DFT results

crystal  space group  case  theory  quadrupole coupling eQVzz/h of ⁶⁹Ga [MHz]  field-gradient asymmetry η  net spin on the atom (in its Voronoi cell) [electrons]  net s spin on the atom (in its PAW sphere) [electrons]  net p spin on the atom (in its PAW sphere) [electrons]  net d spin on the atom (in its PAW sphere) [electrons]
wurtzite GaN  P63mc  interstitial Fe, charge +1, spin 3/2, about C3v symmetry, nucleus: Ga with 4 N at 1.86 to 2.09 Å and 1 Fe at 2.29 Å, 2.29 Å from the atom with the most spin, mean of 3 alike  hybrid DFT (HSE06)  -48.8  0.37  -0.008  -0.006  -0.007  -0.001